First-principles data

Task: estimate the PBEsol result for ordered LiGa0.5Al0.5O2 (Pc) (under biaxial strain of +2% in the (001) plane).
Answer: strain energy Es 3.773 meV/atom and mean biaxial stress (tension positive) 3.164 GPa

Task: estimate the SCAN result for rhombohedral perovskite potassium niobate (under biaxial strain of -1% in the (0001) plane).
Answer: strain energy Es 2.635 meV/atom and mean biaxial stress (tension positive) -3.032 GPa

Q: What does PET-OMAD-S (machine-learned potential) give for an isolated sheet of molybdenum diselenide (MoSe2) (under an in-plane biaxial strain of -1.5%)?
A: The strain energy Es is 6.467 meV/atom and the mean normal membrane stress (tension positive) is -2.332 N/m.

Task: estimate the PBEsol result for ordered Sn0.5Si0.5O2 (Cmmm) (under biaxial strain of +3% in the (001) plane).
Answer: strain energy Es 20.39 meV/atom and mean biaxial stress (tension positive) 10.63 GPa

Q: What does rev-vdW-DF2 give for 2H-molybdenum ditelluride (P6_3/mmc) (uniaxially strained by +1.5% along [11-20], zero transverse strain)?
A: The strain energy Es is 2.018 meV/atom and the uniaxial stress (tension positive) is 1.735 GPa.

Q: What does rev-vdW-DF2 give for ordered GeS0.25Se0.5Te0.25 (Pm) (+1.5% [001] uniaxial strain)?
A: The strain energy Es is 0.568 meV/atom and the uniaxial stress (tension positive) is 0.559 GPa.

Q: What does PET-OMAD-S (machine-learned potential) give for HfZr2N3 (P-3m1) (-2.4% uniaxial strain along [11-20])?
A: The strain energy Es is 6.663 meV/atom and the uniaxial stress (tension positive) is -7.715 GPa.

Q: What does PBEsol give for Y2Sc2InN5 (I4/mmm) (under biaxial strain of -2.4% in the (001) plane)?
A: The strain energy Es is 18.92 meV/atom and the mean biaxial stress (tension positive) is -10.31 GPa.

Q: What does PET-OMat-S+D3(BJ) (machine-learned potential) give for vanadyl arsenate (VAsO5) (Pmn2_1) ((001) plane strained biaxially by -2.25%, remaining dimensions unchanged)?
A: The strain energy Es is 5.166 meV/atom and the mean biaxial stress (tension positive) is -2.916 GPa.

Task: estimate the SevenNet-l3i5 (machine-learned potential) result for PtAuIn2Ge2 (R-3m) (+0.8% [11-20] uniaxial strain).
Answer: strain energy Es 0.152 meV/atom and uniaxial stress (tension positive) 0.267 GPa

Task: estimate the PBEsol result for ordered Cd0.5Hg0.5S0.5Se0.5 (R3m) (uniaxially strained by -1.5% along [0001], zero transverse strain).
Answer: strain energy Es 1.843 meV/atom and uniaxial stress (tension positive) -1.316 GPa

Task: estimate the rVV10 result for L12 Ag3In (+3% [001] uniaxial strain) (remark: doubtful: the k-mesh, or the interpolation on it, may be too coarse).
Answer: strain energy Es -1.787 meV/atom and uniaxial stress (tension positive) -0.070 GPa

Q: What does MACE-MPA-0 (machine-learned potential) give for orthorhombic YBa2Cu3O7 (uniaxially strained by +3% along [100], zero transverse strain)?
A: The strain energy Es is 7.682 meV/atom and the uniaxial stress (tension positive) is 5.778 GPa.

Q: What does SevenNet-0 (machine-learned potential) give for SrMg2CO (P3m1) (under biaxial strain of -0.8% in the (10-10) plane)?
A: The strain energy Es is 0.632 meV/atom and the mean biaxial stress (tension positive) is -0.808 GPa.

Q: What does PBE give for Sr2IrVO6 (I4/m) (+1% biaxial strain in the (110) plane)?
A: The strain energy Es is 2.019 meV/atom and the mean biaxial stress (tension positive) is 2.887 GPa.

Q: What does SevenNet-0+D3(BJ) (machine-learned potential) give for MoSSe (P-6m2) (+3.6% [1-100]/[11-20] shear strain)?
A: The strain energy Es is 2.923 meV/atom and the τ is 1.405 GPa.

Task: estimate the PET-MAD-S 1.6 (machine-learned potential) result for IGZO (InGaZnO4) (R3m) ((0001) plane strained biaxially by +2.4%, remaining dimensions unchanged).
Answer: strain energy Es 15.50 meV/atom and mean biaxial stress (tension positive) 8.430 GPa

Task: estimate the EDIP (force field) result for hexagonal diamond silicon (P6_3/mmc) ((0001) plane strained biaxially by +4.5%, remaining dimensions unchanged).
Answer: strain energy Es 62.85 meV/atom and mean biaxial stress (tension positive) 10.70 GPa

Q: What does PET-MAD-S 1.6 (machine-learned potential) give for PbGe5 (C2/m) (+1.5% uniaxial strain along [100])?
A: The strain energy Es is 1.314 meV/atom and the uniaxial stress (tension positive) is 1.085 GPa.

Task: estimate the r2SCAN result for Hf2Ti2AlN3 (P6_3/mmc) ((0001) plane strained biaxially by +2%, remaining dimensions unchanged) (remark: doubtful).
Answer: strain energy Es 14.13 meV/atom

Q: What does PW91 give for B2 cesium chloride (under biaxial strain of -1% in the (111) plane)?
A: The strain energy Es is 0.790 meV/atom and the mean biaxial stress (tension positive) is -0.224 GPa.

Q: What does PBEsol give for ordered Cd0.5Hg0.5Se0.5Te0.5 (P3m1) (uniaxially strained by -1.5% along [0001], zero transverse strain)?
A: The strain energy Es is 1.847 meV/atom and the uniaxial stress (tension positive) is -1.150 GPa.

Task: estimate the EAM (force field) result for Fe5Ni (Cmmm) (+1.5% biaxial strain in the (001) plane).
Answer: strain energy Es 5.879 meV/atom and mean biaxial stress (tension positive) 5.408 GPa

Task: estimate the PET-MAD-S 1.6 (machine-learned potential) result for Ta2AsP (Imm2) (-1.5% biaxial strain in the (001) plane).
Answer: strain energy Es 7.847 meV/atom and mean biaxial stress (tension positive) -5.229 GPa